rVV10 gives C28H20N2O2S2 (P21/c) (at 1.5 GPa) a calculated energy band gap of 1.07 eV.

HSE06 gives AgO₂Y (P6₃/mmc) a calculated energy band gap of 4.00 eV.

HSE06+D3(BJ) gives C₉H₇Sb₃ (P-1) a calculated energy band gap of 0.00 eV.

PBEsol gives Mn₃NbPd₁₂ (P4/mmm) a calculated energy band gap of 0.00 eV.

HSE06 gives Cd₅S₄SeTeZn (Pm) a calculated energy band gap of 1.26 eV.

PBEsol gives In₂Mg₂O₅ (P6₃/mmc) a calculated energy band gap of 1.42 eV.

mBJ predicts that C₄H₇I₂NS₂ (Cc) (at 5 GPa) has a calculated energy band gap of 2.71 eV.

LDA gives WB₄ (tungsten tetraboride) (Immm) (sheared by +2.25% between the [100] and [010] axes) a calculated energy band gap of 0.00 eV.

HSE06+D3(BJ) predicts that TaSn2S2Se4 (C2/m) (+0.75% shear strain between [010] and [100]) has a calculated energy band gap of 0.00 eV.

HSE06 predicts that Ca3Mn2FeO9 (P3m1) has a calculated energy band gap of 0.00 eV.

PBEsol predicts that W₂O₅ (tungsten(V) oxide) (C2/c) (-1% isotropic strain within the (001) plane) has a calculated energy band gap of 0.00 eV.

PBEsol gives Cd4PbTe5 (R-3m) (at 1.5 GPa) a calculated energy band gap of 0.00 eV.